Calculated properties

[HSE06-D3//r2SCAN+rVV10] BCl3 adsorbed on a bare amorphous HfO2 slab, molecular adsorption, coverage 0.84 nm⁻² (remark: not checked against measurements; one small patch, and a learned potential made the glass; at best metastable, as a reacted form is lower in r2SCAN+rVV10): adsorption energy (negative if bound) = -2.40 eV
[PBEsol] α-cristobalite SiO2(101) with 4.9 single silanols per nm², band of the bend of OH bonded to Si (one mode per cell) at the reacting site after the step O-H* + Hf(OEt)4 → O-Hf(OEt)3* + EtOH, 1.6 nm² cell (remark: not checked against measurements; the product may have lower forms; rough, from few k-points): sum of the two in-plane components of the infrared intensity per cell = 7.5 km/mol